Computed values

| Formula | Symmetry | System | Functional | Remark | Result |
|---|---|---|---|---|---|
| CaRuO4 | I41/amd, No. 141 | neutral Ca interstitial, cell size N_atoms = 48 | HSE06 | - | largest shift of a host atom 0.385 Å |
| Ag9Cu3Sn4 | Pm, No. 6 | substitutional Sb on the Sn site (site 4 of 4), sublattice concentration 1/8 | r2SCAN | - | substitution energy 0.10 eV |
| V3AsN | Cmcm | P substituting for N, 1 in 6 | HSE06 | doubtful: the cell isn't fully relaxed | substitution energy 2.68 eV |
| Ti5Ir3 | P63/mcm, No. 193 | - | LDA | - | density of states within about 0.4 eV of the Fermi level 1.082 states/eV per atom |
| AcCuF6 | R-3m | - | HSE06 | - | volume 12.7 Å³ per atom |
| LaAg8Zn4 | C2/m, No. 12 | - | PBEsol | - | density of states within about 0.4 eV of the Fermi level 0.417 states/eV per atom |
| ErAu4(110) surface | I4/m, No. 87 | thickness t = 4.7 Å | PBEsol | - | net magnetic moment 0.51 μB per atom |
| Nb2CN(100) surface | Imm2, No. 44 | thickness t = 4.5 Å | r2SCAN | - | density of states within about 0.2 eV of the Fermi level 0.666 states/eV per atom |